Computed values

LAK + defect scattering theory run on hexagonal niobium disilicide (P6₂22, hexagonal), Cl substituting for Nb in an off-center position (remark: not checked against measurements) finished: Δρ0,avg/c in the dilute limit = 71.2 μΩ cm per at.%